Calculated properties

TiW3N4 (space group Imm2), (100) surface, 4.3 Å film | SevenNet-0 (machine-learned potential) | surface energy σ: 1.63 J/m^2
Rb2IrO2F4 (space group C2/m), (110) surface, 5.2 Å film | r2SCAN meta-GGA | surface energy σ: 0.26 J/m^2
tetragonal Th2NSbO(100) slab (space group #119), 12.0 Å film | MACE-MPA-0 (machine-learned potential) | surface energy σ: 1.13 J/m^2
monoclinic AlCoLa(010) slab (space group #12), 8.9 Å film | WC (remark: doubtful: it includes the strain energy of another functional's geometry) | surface energy σ: 1.57 J/m^2
CaPdPtGe2 (space group I-4m2), (100) surface, 4.3 Å film | HSE12s+SOC (remark: doubtful: it includes the strain energy of another functional's geometry) | surface energy σ: 0.92 J/m^2
rhombohedral SrBaNCl(11-20) slab (space group #160), 3.9 Å film | r2SCAN+D4+SOC | surface energy σ: 0.48 J/m^2
WIr2Al8 (space group Immm), (001) surface, 5.5 Å film | TM (remark: doubtful: it includes the strain energy of another functional's geometry) | surface energy σ: 2.31 J/m^2
monoclinic ordered Cd0.5Hg0.5Se(010) slab (space group #8), 4.3 Å film | GGA-PBEsol | surface energy σ: 0.22 J/m^2
monoclinic NiCo(001) slab (space group #12), 11.3 Å film | r2SCAN meta-GGA (remark: doubtful: it includes the strain energy of another functional's geometry) | surface energy σ: 2.41 J/m^2
FeRh2Al3 (space group P4/mmm), (110) surface, 4.1 Å film | HSE06 hybrid DFT (remark: doubtful: it includes the strain energy of another functional's geometry) | surface energy σ: 1.75 J/m^2
tetragonal Au2MnMg(110) slab (space group #123), 4.5 Å film | MACE-MPA-0 (machine-learned potential) | surface energy σ: 0.79 J/m^2
AuIn4Sb (space group R-3m), (11-20) surface, 4.6 Å film | HSE06 hybrid DFT (remark: doubtful: it includes the strain energy of another functional's geometry) | surface energy σ: 0.44 J/m^2